We ran HISS on the (11$\bar{2}$0) face of hafnium zirconium carbide HfZrC (space group P3m1, No. 156) (4.9 Å thick film) and found that its density of states within about 0.2 eV of the Fermi level is 0.517 states/eV per atom.
When the ordered Cd$_{0.8}$Hg$_{0.2}$S$_{0.8}$Se$_{0.2}$(010) surface (space group Imm2, No. 44) (8.3 Å thick film) is calculated with r2SCAN, the electron affinity is 4.37 eV.
We ran r2SCAN on the barium lead tin oxide Ba$_{4}$PbSn$_{3}$O$_{12}$ (space group Im$\bar{3}$m, No. 229) and found that its lattice constant a is 8.341 Å.
We ran r2SCAN+D3(BJ)-ATM+SOC on Pd5SnTe2 (space group I4/mmm) and found that its density of states within about 0.2 eV of the Fermi level is 0.389 states/eV per atom.
We ran PBEsol on Ta$_{2}$Ni$_{3}$Zn intermetallic (space group P6$_{3}$/mmc, No. 194) and found that its bulk modulus is 224 GPa.
We ran r2SCAN on the (001) surface of NiV2O6 (space group C2/c) (5.3 Å film) (remark: doubtful: two programs disagree under PBEsol) and found that its computed band gap is 1.77 eV.
We ran HSE12s on the (10-11) surface of VMo6 (space group R-3m) (11.2 Å film) and found that its computed band gap is 0.00 eV.
We ran DD-r2SCANH on BiSbOS$_{2}$ (space group P4/nmm, No. 129) and found that its computed widest gap near the Fermi level is 0.482 eV and its computed gap between filled and empty levels is 0.482 eV.
When the (11$\bar{2}$0) face of Ni$_{2}$AuSn$_{4}$ intermetallic (space group R$\bar{3}$m, No. 166) (6.3 Å thick film) is calculated with HSE06, the density of states within about 0.2 eV of the Fermi level is 0.444 states/eV per atom.
When the (100) face of Sc$_{2}$Pd$_{2}$Ag intermetallic (space group P4/mbm, No. 127) (14.7 Å thick film) is calculated with HISS (remark: doubtful: it includes the strain energy of another functional's geometry), the surface energy is 1.43 J/m2.
When the (010) surface of Au2Ag3 (space group Immm) (6.1 Å film) is calculated with r2SCAN, the density of states within about 0.2 eV of the Fermi level is 0.292 states/eV per atom.
When a substitutional Zn impurity at the In site ($\mathrm{Zn_{In}}$) in indium bismuth oxide InBiO$_{4}$ (space group P2/c, No. 13) (1 of 4 replaced) is calculated with MS2 (remark: doubtful: the run may have ended in a false, metastable or unconverged electronic or spin state), the net spin moment of the cell is 0.181 μB and the largest spin moment on one atom is 0.039 μB.
When the ZnInAsSe(11$\bar{2}$0) surface (space group R3m, No. 160) (16.7 Å thick film) is calculated with HISS, the ionization potential is 5.80 eV.
When FeMnCo2Ni8 (space group P-31m) is calculated with MACE-MPA-0 (machine-learned potential), the formation energy is -0.01 eV/atom.
We ran r2SCAN on the palladium silicide Pd$_{2}$Si (space group P$\bar{6}$2m, No. 189) and found that its density of states within about 0.4 eV of the Fermi level is 0.221 states/eV per atom.
We ran PBEsol on neutral Mn on the Cr site ($\mathrm{Mn_{Cr}}$) in MnCr$_{2}$TeO$_{8}$ (space group Cmmm, No. 65) (24-atom simulation cell) (remark: not the ground state) and found that its density of states within about 0.4 eV of the Fermi level is 0.368 states/eV per atom, its spin polarisation near the Fermi level is 46.00 %, its net spin moment of the cell is 15.78 μB and its largest spin moment on one atom is 2.683 μB.
When ordered Mg$_{0.75}$Cd$_{0.25}$B$_{2}$ (space group P6/mmm, No. 191) is calculated with LAK (remark: doubtful: it includes the strain energy of another functional's geometry), the formation energy is 0.04 eV/atom.
We ran LDA on ordered InTa$_{0.5}$Nb$_{0.5}$O$_{4}$ (space group P2, No. 3) (remark: doubtful: it includes the strain energy of another functional's geometry) and found that its energy of mixing from InTaO4 and InNbO4 in the P2/c structure is -0.106 meV/atom.
We ran rMS-RPBEl on Pt substituting for Ru in Ru2AlSi (space group P4/mmm) (1 in 16) (remark: doubtful) and found that its density of states within about 0.4 eV of the Fermi level is 0.289 states/eV per atom.
We ran HSEsol on trirutile-type NiTa$_{2}$O$_{6}$ and found that its magnetic moment is 0.22 μB/atom.
When the (10$\bar{1}$0) face of KSrBi intermetallic (space group P6$_{3}$/mmc, No. 194) (10.2 Å thick film) is calculated with HSE06 (remark: doubtful), the work function is 3.65 eV.
When a neutral Al interstitial in Sr2Pd3AlSi4 (space group P-4m2) (30-atom cell) is calculated with TM, the density of states within about 0.4 eV of the Fermi level is 0.339 states/eV per atom.
When the (110) face of cobalt aluminum silicide Co$_{3}$Al$_{2}$Si (space group P4/mmm, No. 123) (7.9 Å thick film) is calculated with PBEsol, the computed band gap is 0.00 eV.
We ran PBEsol on a substitutional Cd impurity at the Au site ($\mathrm{Cd_{Au}}$) in AuAg$_{2}$Sn intermetallic (space group I$\bar{4}$m2, No. 119) (1 of 8 replaced) and found that its density of states within about 0.4 eV of the Fermi level is 0.316 states/eV per atom.